## α-cristobalite SiO2(101) (Si-H coverage 4.9 nm⁻²), tetrakis(ethylmethylamido)hafnium adsorbed, 1.63 nm² surface unit cell
ωB97M-V//r²SCAN+rVV10 results
remark: not checked against measurements
energy change on adsorption of the intact molecule (negative if bound): -0.79 eV

## bare TiN(100), reaction [C6H6N]* + TiI4 → I* + [C6H6N]TiI3* at a full inhibitor layer of aniline (bound by aniline → C6H6N* + ½ H2; 4.5 per nm²), 1.78 nm² cell, gas at 10 Pa
transition-state theory on r²SCAN+rVV10 results
remark: not checked against measurements; a higher saddle may lie on the way; a product has no bond to the surface, and might desorb; from a constrained structure, not a true saddle; other bonds change too; the product can fall back, so it assumes a further step that takes 1 s; with estimated vibrations
log10 of the net rate per site in s⁻¹ at 250 °C, for this reaction in the absence of competing ones: -17.9
log10 of the net rate per site in s⁻¹ at 400 °C, for this reaction in the absence of competing ones: -15.3
log10 of the net rate per site in s⁻¹ at 550 °C, for this reaction in the absence of competing ones: -14.9

## amorphous HfO2 surface bearing 6.7 OH groups per nm², reaction O-H* + HfCl4 → O-HfCl3* + HCl at a full inhibitor layer of butyltrihydroxysilane (bound by Si(nBu)(OH)3 + OH* → SiC4H11O3* + H2O; 4.2 per nm²), less one molecule per cell,, surface cell area 1.19 nm², p = 10 Pa
transition-state theory on HSE06-D3(BJ)//r²SCAN+rVV10 results
remark: not checked against measurements; from a constrained structure, not a true saddle; one patch of a glass that a learned potential made; the reference layer relaxed to a lower form; the separated products may be too high; with estimated vibrations
log10 of the net rate per site in s⁻¹ at 150 °C, for this reaction in the absence of competing ones: -1.8
log10 of the net rate per site in s⁻¹ at 250 °C, for this reaction in the absence of competing ones: 0.9
log10 of the net rate per site in s⁻¹ at 350 °C, for this reaction in the absence of competing ones: 2.6

## clean W(110), (diisopropylamino)silane adsorbed on a full inhibitor layer of aniline (bound by aniline → C6H6N* + ½ H2; 2.7 per nm²), 1.48 nm² surface unit cell
r²SCAN+rVV10 results
remark: not checked against measurements; the inhibitors move aside, over an unknown barrier
energy change on adsorption of the intact molecule (negative if bound): -1.81 eV

## clean Ru(0001), reaction SiH(NMe2)3 → Si(NMe2)3* + H* (SiH(NMe2)3 = tris(dimethylamino)silane) at a full inhibitor layer of butanethiol (bound by BuSH → C4H9S* + ½ H2; 5.7 per nm²), less one molecule per cell,, 1.57 nm² surface unit cell
r²SCAN+rVV10 results
remark: not checked against measurements
ΔE, separated reactants → adsorbed products: 1.25 eV